wurtzite gallium(III) nitride (P63mc, No. 186), Ru atom occupying a Ga lattice site (Ru_Ga), charge 0, spin 1/2, about Cs symmetry, nucleus: Ru with 4 N at 2.00 to 2.04 Å, part of the defect and with the most spin
functional: DFT-HSE06
remark: transition-metal guests' couplings missed their lab check; the orbital term is left out, and may be large
principal ¹⁰¹Ru hyperfine value (smallest in size): 8.30 MHz
principal ¹⁰¹Ru hyperfine value (middle in size): 46.9 MHz
principal ¹⁰¹Ru hyperfine value (largest in size): 116 MHz
core-polarization part of the isotropic ¹⁰¹Ru hyperfine coupling: 17.5 MHz